CrNi3 [P4/mmm, no. 123] by DFT (r2SCAN) -> cell volume per atom 10.5 Å³/atom